DFT results

F-doped 2H-WSe2 (P63/mmc) with 1% of Se sites substituted (3.2×10²⁰ cm⁻³), 3D bulk layered phase, charge-neutral ordered dopants, undoped r2SCAN+rVV10 cell, dopant site with only a mirror plane (m), no spin-orbit by LAK on r²SCAN+rVV10 geometries (remark: not checked against measurements; another form is close in energy, and other methods may prefer it) => share of the conduction band edge on F 0.6 %, spin splitting of the conduction band edge (minority minus majority) -0.005 eV
2H-MoTe2 (P63/mmc) with F on 1% of the Te sites (2.6×10²⁰ cm⁻³), bulk layered crystal, periodic array of neutral dopants, at the undoped r2SCAN+rVV10 lattice, site symmetry m, no spin-orbit coupling by TASK on r²SCAN+rVV10 geometries (remark: not checked against measurements; another form is close in energy, and other methods may prefer it) => share of the conduction band edge on F 0.3 %, spin splitting of the conduction band edge (minority minus majority) 0.003 eV